Computed values

* FeCo (P4/nmm): r2SCAN net moment 2.2 μB/atom; vs experiment: FeCo (ordered CsCl type, Pm-3m): saturation moment per atom = 2.5 μB (298 K, atomically ordered, approximate value)
* 4H-ZnS (P63mc): PBEsol energy relative to the R3m (form 1) structure -0.19 meV/atom
* Hf2SSe2Te (Cm), uniaxially strained by -2.4% along [001]: PBE+D3(BJ) volume 25 Å³/atom
* Ca4Ni3C5 (C2/m): PBE volume 16 Å³/atom
* Al (Fm-3m): PBE+D3(BJ) bulk modulus 88 GPa; vs experiment: bulk modulus = 72 GPa (298 K)
* zinc-blende PbTe: HSE06 theoretical smallest direct gap 1.657 eV; vs experiment: PbTe (rocksalt, Fm-3m): smallest direct gap = 0.32 eV (300 K)
* Zn4ZrSb2As2 (P4/mmm): PBE volume 23 Å³/atom
* GeC (Imm2): r2SCAN+D3(BJ) lattice constant a 3.226 Å, lattice constant c 5.612 Å, density 4.635 g/cm³, mean distance to the nearest neighbour 1.753 Å, shortest distance from Ge to another atom 1.868 Å